Computed values

W$_2$PtAl$_5$ [P4/mmm], at the lattice parameters of W$_2$NiAl$_5$ | PBEsol | electronic DOS in a window of about ±0.2 eV centered on the Fermi energy: 0.478 states/eV per atom
CaLa$_2$BiO$_6$ [R$\bar{3}$] | PBE | electronic DOS in a window of about ±0.2 eV centered on the Fermi energy: 0.512 states/eV per atom